Si2H6 adsorbed on bare Ru(0001), coverage 0.99 per nm², reacted: split into Si2H2 (on Ru) and 4 × H (on Ru), 4 Si-H bonds opened by r2SCAN+rVV10 (remark: some Bader basins are ill defined) → net Bader charge of the original adsorbate species 0.49 e
Br2 adsorbed on bare Rh(111), coverage 1.01 per nm², reacted: split into 2 × Br (on Rh), 1 Br-Br bond opened by r2SCAN+rVV10 → net Bader charge of the original adsorbate species -0.57 e, Δφ upon adsorption -0.23 eV
HF adsorbed on bare MgO(100), coverage 0.71 per nm², reacted: split into F (on Mg) and H (on O), 1 F-H bond opened by r2SCAN+rVV10 → net Bader charge of the original adsorbate species -0.22 e, adsorption-induced vacuum level shift 0.53 eV
trimethylindium molecule adsorbed on the bare (110) surface of NiAl, coverage 1.08 per nm², reacted: split into InC2H6 (on Al and Ni) and CH3 (on Al and Ni), 1 In-C bond opened by r2SCAN+rVV10 → net Bader charge of the original adsorbate species -0.53 e, Δφ upon adsorption -0.48 eV
β-Si3N4(0001) surface bearing 6.0 NH2 and 6.0 NH per nm², with adsorbed F2, coverage 0.67 per nm², reacted: split into NH2F (with NH2 from the surface, unbound) and F (on Si), 1 F-F bond opened by r2SCAN+rVV10 → net Bader charge of the original adsorbate species -1.29 e, adsorption-induced vacuum level shift 0.63 eV
H2Se adsorbed on the clean, buckled-dimer Si(100)-p(2×2) surface, coverage 0.85 per nm², reacted: split into SeH (on Si) and H (on Si), 1 Se-H bond opened by r2SCAN+rVV10 → net Bader charge of the original adsorbate species -1.24 e, adsorption-induced vacuum level shift 0.04 eV
Cl2 adsorbate on the clean (0001) surface of cobalt, coverage 1.19 per nm², reacted: split into 2 × Cl (on Co), 1 Cl-Cl bond opened by r2SCAN+rVV10 → net Bader charge of the original adsorbate species -1.11 e, Δφ upon adsorption -0.05 eV, absolute value of the Hirshfeld magnetic moment on the adsorbate 0.17 μ_B
HF adsorbed on bare rutile GeO2(110), coverage 0.93 per nm², reacted: split into F (on Ge) and H (on O), 1 F-H bond opened by r2SCAN+rVV10 → net Bader charge of the original adsorbate species -0.09 e, adsorption-induced vacuum level shift -0.09 eV